{"compound": "BaCaTi2O6", "space_group": "P4/mmm, No. 123", "system": "biaxially strained by +3% in the (001) plane", "method": "PBEsol", "relative change in the (001) interplanar spacing [%]": -1.666}
{"compound": "BaPbOS", "space_group": "R3m, No. 160", "system": "+1% strain applied along the [0001] axis", "method": "PBE", "cell volume per atom [Å^3/atom]": 25}